Computed values

Q: What does TASK give for a silicon dangling bond bonded to three N with P substituted for the silicon atom, near the interface of Si3N4 on the polar faces of Al0.25Ga0.75N (Si3N4/Al0.25Ga0.75N interface #2 (N-polar, (000-1)), 1.0 Å on the amorphous Si3N4 side) (remark: one site in one model; a metastable level in HSE06; the defect moves or rebonds away from this site; the same calculation in HSE06 missed its lab check)?
A: The ε(+2/+1) − E_VBM, Al0.25Ga0.75N is 1.52 eV.

Q: What does HSE06 give for substitutional N on the O site near the interface of SiO2 on the polar faces of Al0.25Ga0.75N (Al0.25Ga0.75N(0001) metal face/a-SiO2 interface 1, 2.2 Å into the SiO2, at a site bonded to 2 Si) (remark: one site in one model; this method missed its lab check)?
A: The ε(+1/0) − E_VBM, Al0.25Ga0.75N is 1.25 eV, the distance below the Al0.25Ga0.75N CBM of the Fermi level at which charge states +1 and 0 have equal formation energy is 2.47 eV, the trap energy E_T − E_V for the +1/0 transition, with respect to the a-SiO2 valence band is 2.25 eV and the E_C − E_t (+1/0, a-SiO2) is 5.22 eV.

Q: What does TASK give for V_N near the Al2O3/Al0.25Ga0.75N(0001) interface (3.5 Å into the Al0.25Ga0.75N from interface 2 (N-face (000-1) Al0.25Ga0.75N against Al2O3), site bonded to 4 Ga) (remark: one site in one model; a metastable level in HSE06; not converged with the cell's size; the same calculation in HSE06 missed its lab check)?
A: The ε(+3/+2) − E_VBM, Al0.25Ga0.75N is 0.61 eV.